Simulation summary

compound  space group  case  functional  remark  result
Si (silicon)  -  lattice vacancy neighboring a substitutional C dopant (V_{Si}–C_{Si}), most stable configuration of each charge state  DFT (r2SCAN)  the spin is unsure  transition level ε(+/0) measured from the VBM 0.07 eV; pressure dependence of the (+1/0) level above E_V, d(E_T − E_V)/dP -31 meV/GPa; pressure dependence of the (+1/0) level depth below E_C, d(E_C − E_T)/dP 13 meV/GPa
2H-molybdenum disulfide  -  Ni at an interstitial site (Niᵢ)  DD-RSH-CAM  a lower state may be missing; less sure for a partly filled d or f shell; a charge may not be stable; this method missed its lab check  transition level ε(2+/+) measured from the VBM 0.98 eV; transition level ε(2+/+) measured down from the CBM 0.49 eV; transition level ε(+/0) measured from the VBM 1.17 eV; transition level ε(+/0) measured down from the CBM 0.30 eV
3C-silicon carbide  F4̄3m  Ru replacing Si (Ru_{Si})  hybrid DFT (HSE06)  less sure for a partly filled d or f shell; a charge may not be stable  transition level ε(2+/+) measured from the VBM 0.02 eV; transition level ε(2+/+) measured down from the CBM 2.21 eV
monoclinic ZrO2  P21/c  vacancy of O, on the O site with 4 Zr neighbours at a mean 2.21 Å, net spin 1 μB at charge +1 and 0 μB at charge 0, in a metastable form at charge +1  DD-r²SCAN  -  transition level ε(+/0) measured from the VBM 4.10 eV; transition level ε(+/0) measured down from the CBM 1.91 eV
oxygen interstitial (O_i) in amorphous InGaZnO₄  -  at a site where it rests at charge 0 as a peroxide ion, with O bonded to Ga at 2.00 Å, Zn at 2.28 Å, and O bonded to Ga at 1.93 Å, Zn at 2.14 Å, In at 2.43 Å  HSE06 (relaxed in HSE06)  a learned potential made the glass; not checked against measurements, and a related check on crystals missed; one site in one model; includes a lasting rearrangement of the glass  transition level ε(0/2−) measured from the VBM 1.56 eV
monoclinic hafnium oxide  P2₁/c  As replacing Hf (As_{Hf}), total magnetic moment 1 μB for q = -4 and 0 μB for q = -5  HISS  it has rearranged away from the named sites; one charge is never the lowest (negative U); an unsure charge correction; this method missed its lab check  transition level ε(4−/5−) measured from the VBM 5.28 eV; transition level ε(4−/5−) measured down from the CBM 1.30 eV
an extra Al atom in amorphous MgSiO3  -  mean over cells' lowest sites  DFT (r2SCAN)  not checked against measurements; a learned potential made the glass; a charge between them is left out, as it didn't stay on the guest  transition level ε(3+/+) measured from the VBM 2.95 eV
isolated Sn adatom on an unsupported hBN monolayer  -  -  r²SCAN+rVV10+SOC  such values missed their lab check  transition level ε(2+/+) measured from the VBM -1.78 eV; charge-state transition energy E(+2/+1) on the absolute vacuum scale -7.82 eV; transition level ε(+/0) measured from the VBM 0.78 eV; charge-state transition energy E(+1/0) on the absolute vacuum scale -5.27 eV; transition level ε(0/−) measured from the VBM 4.30 eV; charge-state transition energy E(0/-1) on the absolute vacuum scale -1.74 eV
hafnon (hafnium silicate)  -  B replacing Si (B_{Si})  hybrid DFT (HSE06)  the carriers may be the host's own; a charge may not be stable; the host's gap may be too narrow; not checked against measurements  transition level ε(2+/+) measured from the VBM 0.44 eV; transition level ε(2+/+) measured down from the CBM 6.77 eV
zinc-blende GeSi  -  Li replacing Ge (Li_{Ge})  G₀W₀@r²SCAN + r²SCAN relaxation energies  not converged with the cell's size; a charge may not be stable; not checked against measurements  transition level ε(−/2−) measured from the VBM 0.98 eV
corundum (alumina)  -  Ni replacing Al (Ni_{Al}), most stable configuration of each charge state  DD-r²SCAN  not checked against measurements  transition level ε(+/0) measured from the VBM 1.99 eV; pressure dependence of the (+1/0) level above E_V, d(E_T − E_V)/dP 11 meV/GPa; pressure dependence of the (+1/0) level depth below E_C, d(E_C − E_T)/dP 39 meV/GPa
free-standing 1T-SnS₂ monolayer with Cd at the Sn site  -  -  r²SCAN+rVV10  one charge is never the lowest in HSE06 (negative U); such values missed their lab check  transition level ε(0/−) measured from the VBM 1.07 eV; transition level ε(0/−) measured down from the CBM 0.88 eV; charge-state transition energy E(0/-1) on the absolute vacuum scale -6.04 eV; transition level ε(−/2−) measured from the VBM 1.69 eV; transition level ε(−/2−) measured down from the CBM 0.26 eV; charge-state transition energy E(-1/-2) on the absolute vacuum scale -5.42 eV
indium aluminum nitride InAl₇N₈  Cm  As at an interstitial site (Asᵢ), ordered alloy  hybrid DFT (HSE06)  a lower state may be missing; the host's gap may be too narrow; this method missed its lab check  transition level ε(3+/+) measured from the VBM 1.58 eV; transition level ε(3+/+) measured down from the CBM 2.97 eV; transition level ε(+/0) measured from the VBM 2.09 eV; transition level ε(+/0) measured down from the CBM 2.46 eV
substitutional O₂ on the Se site in freestanding single-layer 1T-HfSe₂  -  -  dielectric-dependent range-separated hybrid r²SCAN  a shallow level, mostly set by the cell's size; depends on the cell's size; one charge is never the lowest in HSE06 (negative U); such values missed their lab check  transition level ε(−/2−) measured from the VBM 0.84 eV; transition level ε(−/2−) measured down from the CBM 1.22 eV; charge-state transition energy E(-1/-2) on the absolute vacuum scale -5.65 eV
alpha-arsenic telluride  C2/m  Sb replacing Te (Sb_{Te}), 4i lattice site, nearest-neighbour shell of 3 As atoms, mean separation 2.82 Å  DD-RSH-CAM + a hydrogenic model with r²SCAN's band mass  spin-orbit coupling matters here, and is left out; this method missed its lab check  transition level ε(0/−) measured from the VBM 0.00 eV; transition level ε(0/−) measured down from the CBM 0.61 eV
AlN (aluminum nitride)  -  Ru at an interstitial site (Ruᵢ)  DD-RSH-CAM  a lower state may be missing; less sure for a partly filled d or f shell; this method missed its lab check  transition level ε(0/−) measured from the VBM 5.17 eV; transition level ε(0/−) measured down from the CBM 1.23 eV